First-principles data

r²SCAN+rVV10 gives Be3Ge2SiAs6 in I-42d a density of 4.66 g/cm³, an energy above competing phases of 1 meV/atom and a cohesive energy of 3.84 eV/atom.
r2SCAN meta-GGA predicts that tetragonal Al2GaTa in I-4m2, #119 has a density of 8.16 g/cm³, an energy above competing phases of 37 meV/atom, a cohesive energy of 4.81 eV/atom and a states at Fermi level of 0.15 per eV per atom.
r²SCAN+rVV10 predicts that monoclinic TiPbO4 in P2/c, #13 has a density of 7.52 g/cm³, an energy above competing phases of 3 meV/atom and a cohesive energy of 5.44 eV/atom.
r²SCAN+rVV10 gives Sr2Hf3Zn7 in P3m1 a density of 7.30 g/cm³ and a cohesive energy of 3.19 eV/atom.
r2SCAN meta-GGA gives cubic Ta3TiC4 in Pm-3m, #221 a density of 12.17 g/cm³, an energy above competing phases of 1 meV/atom, a cohesive energy of 8.19 eV/atom and a states at Fermi level of 0.29 per eV per atom.
When PtFe (tetraferroplatinum, tetragonal, P4/mmm) is measured, the density is 15.16 g/cm³. r2SCAN meta-GGA gives tetragonal PtFe in I41/amd, #141 a density of 14.91 g/cm³, an energy above competing phases of 62 meV/atom, a cohesive energy of 5.44 eV/atom and a states at Fermi level of 0.74 per eV per atom.
r2SCAN meta-GGA predicts that tetragonal Co2NdSi2 in I4/mmm, #139 has a density of 6.91 g/cm³, an energy above competing phases of -84 meV/atom and a states at Fermi level of 0.47 per eV per atom.
r2SCAN meta-GGA predicts that monoclinic HfNb4C3NH in Cm, #8 has a density of 8.93 g/cm³, an energy above competing phases of 50 meV/atom, a cohesive energy of 7.05 eV/atom and a states at Fermi level of 0.26 per eV per atom.
When AlNaSiO4 (nepheline, P63) is measured, the density is 2.62 g/cm³. r2SCAN meta-GGA gives tetragonal AlNaSiO4 in I-4, #82 a density of 2.54 g/cm³, an energy above competing phases of 7 meV/atom and a cohesive energy of 5.92 eV/atom.
r²SCAN+U predicts that orthorhombic CrMnLaSr3O8 in Amm2, #38 has a density of 5.79 g/cm³ and an energy above competing phases of -11 meV/atom.
r2SCAN meta-GGA gives tetragonal PbNa in P4/mmm, #123 a density of 6.86 g/cm³, an energy above competing phases of 51 meV/atom, a cohesive energy of 2.17 eV/atom and a states at Fermi level of 0.43 per eV per atom.
r2SCAN meta-GGA predicts that hexagonal WTiC2 in P63/mmc, #194 has a density of 10.50 g/cm³, a cohesive energy of 7.57 eV/atom and a states at Fermi level of 0.087 per eV per atom.
r²SCAN+rVV10 gives rhombohedral Pt2AgO4 in R-3m, #166 a density of 10.15 g/cm³, a cohesive energy of 4.24 eV/atom and a states at Fermi level of 0.096 per eV per atom.
r²SCAN+rVV10 predicts that orthorhombic Ga4As2S3 in Cmc21, #36 has a density of 4.31 g/cm³, an energy above competing phases of 22 meV/atom and a cohesive energy of 3.68 eV/atom.
r²SCAN+rVV10 gives tetragonal BeHg4Se5 in I-4, #82 a density of 7.70 g/cm³, an energy above competing phases of 35 meV/atom and a cohesive energy of 2.38 eV/atom.
r2SCAN meta-GGA gives monoclinic AuPdMo4 in P2/m, #10 a density of 12.05 g/cm³, an energy above competing phases of 64 meV/atom, a cohesive energy of 4.98 eV/atom and a states at Fermi level of 0.60 per eV per atom.
r²SCAN+rVV10 gives trigonal Sn3Na2B3N3Se4 in P321, #150 a density of 4.44 g/cm³, an energy above competing phases of 95 meV/atom and a cohesive energy of 4.71 eV/atom.
r2SCAN meta-GGA gives Cs4PbMg3I12 in R-3m a density of 4.39 g/cm³, an energy above competing phases of 23 meV/atom and a cohesive energy of 2.68 eV/atom.
r²SCANh gives rhombohedral Al31CuAs31At in R3m, #160 a density of 3.88 g/cm³ and an energy above competing phases of 29 meV/atom.
r²SCAN+rVV10 predicts that orthorhombic VAgCs2S4 in Fddd, #70 has a density of 3.85 g/cm³, an energy above competing phases of 16 meV/atom and a cohesive energy of 3.89 eV/atom.
r2SCAN meta-GGA gives monoclinic Zr4PaGdO12 in C2/m, #12 a density of 7.45 g/cm³, an energy above competing phases of 68 meV/atom and a cohesive energy of 7.47 eV/atom.
r2SCAN meta-GGA predicts that Co2NiAl3 in P-3m1 has a density of 6.15 g/cm³, an energy above competing phases of 5 meV/atom, a cohesive energy of 4.73 eV/atom and a states at Fermi level of 0.28 per eV per atom.
r2SCAN meta-GGA predicts that orthorhombic NiZrSi in Pnma, #62 has a density of 6.64 g/cm³, an energy above competing phases of -36 meV/atom, a cohesive energy of 5.94 eV/atom and a states at Fermi level of 0.16 per eV per atom.
r²SCAN+rVV10 predicts that hexagonal MoTa3S6 in P63/mcm, #193 has a density of 7.83 g/cm³, an energy above competing phases of 25 meV/atom, a cohesive energy of 6.11 eV/atom and a states at Fermi level of 0.26 per eV per atom.
Measurements on TaSbO4 (Pna21) find a density of 7.46 g/cm³ (stibiotantalite). r2SCAN meta-GGA predicts that TaSbO4 in Pna21 has a density of 7.49 g/cm³, an energy above competing phases of -35 meV/atom and a cohesive energy of 6.07 eV/atom.
rev-vdW-DF2 gives tetragonal PdTa7Te in P4/nmm, #129 a density of 14.81 g/cm³, an energy above competing phases of 13 meV/atom and a states at Fermi level of 0.83 per eV per atom.
As measured, CsBO2 (cubic) has a density of 3.7 g/cm³ (approximate). r2SCAN meta-GGA predicts that rhombohedral CsBO2 in R-3c, #167 has a density of 3.86 g/cm³, an energy above competing phases of -54 meV/atom and a cohesive energy of 5.57 eV/atom.
r²SCAN+rVV10 predicts that triclinic Y4C4Te in P-1, #2 has a density of 4.73 g/cm³, an energy above competing phases of 111 meV/atom, a cohesive energy of 6.29 eV/atom and a states at Fermi level of 0.44 per eV per atom.
r²SCAN+U gives monoclinic NiYO3 a density of 6.13 g/cm³ and an energy above competing phases of -20 meV/atom.
Experimentally, Cu7S4 (Pnma) has a density of 5.68 g/cm³ (anilite, calculated from X-ray cell). r2SCAN meta-GGA predicts that orthorhombic Cu7S4 in Pnma, #62 has a density of 5.70 g/cm³, an energy above competing phases of 6 meV/atom, a cohesive energy of 3.79 eV/atom and a states at Fermi level of 0.39 per eV per atom.
r²SCAN+rVV10 gives rhombohedral AlLiC in R-3m, #166 a density of 2.05 g/cm³, an energy above competing phases of 106 meV/atom and a cohesive energy of 4.49 eV/atom.
r2SCAN meta-GGA gives B2 ZnPd a density of 10.25 g/cm³, a cohesive energy of 3.37 eV/atom and a states at Fermi level of 0.387 per eV per atom.